When monoclinic TaVMoO8 (Cm) is calculated with PBEsol, the heat of formation is -2.39 eV atom⁻¹.
When LiNbS3 (R3c) is calculated with r2SCAN, the heat of formation is -1.12 eV atom⁻¹.